DFT results

Formula; Symmetry; System; Method; Remark; Result; experiment
layered perovskite SRO214; -; Sc replacing Sr, 1 out of 10; r2SCAN+rVV10; -; density of states within about 0.4 eV of the Fermi level 0.470 states/eV per atom; -
ScCu5; P6/mmm; Zn replacing Cu (6-fold site), 1 out of 30; PET-MAD-S 1.6 (machine-learned potential); -; substitution energy -0.20 eV; -
SrLa3Zn2; P4/mmm; -; PET-OMat-S (machine-learned potential); -; formation energy -0.17 eV/atom; -
ZrZn3 (0001); P63/mmc; 6.5 Å slab; DFT (LDA); -; work function 4.28 eV; -
Ba3Os2RuRh3P6; F222; -; PET-MAD-S 1.6 (machine-learned potential); -; volume 20.1 Å³/atom; -
TaPd; P4/mmm; -; LDA (VWN); -; computed band gap 0.00 eV; -
YbPb3; Pm-3m; (111) surface, 5.6 Å film; BLYP; doubtful: it includes the strain energy of another functional's geometry; surface energy 0.20 J/m2; -
La2AuGe (110); P4/mmm; 7.7 Å slab; DFT-r2SCAN; -; "mean distance to the nearest neighbour 3.114 Å; distance between the film's outermost nuclei 5.776 Å; shortest distance between two atoms 3.062 Å"; -
Li2PdBr6; P-31m; neutral Li monovacancy, supercell size: 27 atoms; r2SCAN+D3(BJ); -; "mean outward shift of the defect site's first shell of neighbours -0.005 Å; largest shift of a host atom 0.025 Å"; -
rock-salt tantalum(IV) carbide; -; Cu replacing Ta, 1 out of 16; r2SCAN+SOC; doubtful; substitution energy 4.40 eV; -
Y6RhZn; C2/m; Al replacing Zn, 1 out of 4; DFT-PBEsol; -; substitution energy 0.07 eV; -
CrPtPd6; P4/mmm; Ga replacing Pt, 1 out of 4; DFT-r2SCAN; -; "density of states within about 0.4 eV of the Fermi level 1.187 states/eV per atom; spin polarisation near the Fermi level 36.47 %; largest spin moment on one atom 3.495 μB"; -
Cu11Sb3; Pm; Pd substituting for Cu (site 6 of 6), 1 in 22; r2SCAN+rVV10; -; density of states within about 0.4 eV of the Fermi level 0.254 states/eV per atom; -
MgAu5As; P4/mmm; Ni replacing Au (10-fold site), 1 out of 20; DFT-PBEsol; -; density of states within about 0.4 eV of the Fermi level 0.368 states/eV per atom; -
Hf2GaN; R-3m; (11-20) surface, 9.5 Å film; r2SCAN+SOC; -; density of states within about 0.2 eV of the Fermi level 0.384 states/eV per atom; -
Rb2YScS4; -; (11-20)-cut slab, ca. 8 Å thick, outermost rubidium exchanged for sodium; DFT-PBEsol; -; electron affinity 2.13 eV; -
Te2Se; -; neutral Te monovacancy (6-fold site) in a sheet, 48-atom host supercell, Se-rich regime; DFT-r2SCAN; -; formation energy 0.63 eV; -
Sr2Sn2Bi; -; (110)-cut slab, ~9 Å thick, indexed on the ordered crystal's axes; DFT-PBEsol; -; work function 3.15 eV; -
Mg8AuAl2; Immm; neutral H interstitial, supercell size: 44 atoms; r2SCAN+SOC; -; density of states within about 0.4 eV of the Fermi level 0.310 states/eV per atom; -
Al2Ga3N3As2; C2; -; DFT-r2SCAN; doubtful; hole mass (harmonic mean over directions) 1.845 m_e; -
Ca3Al2Si2 (100); Immm; 10.2 Å slab; HSE12; -; work function 4.03 eV; -
MgHfN2; Fdd2; -; DFT-HSE06; -; computed band gap 3.61 eV; -
MgCd5Y3Ag3; Imm2; -; SevenNet-0 (machine-learned potential); -; formation energy -0.28 eV/atom; -
cesium vanadium trioxide (010); Pbcm; 18.2 Å slab; DFT-PBEsol; -; computed band gap 2.86 eV; bulk CsVO3 (Pbcm): optical gap 3.4 eV (absorption edge, approximate)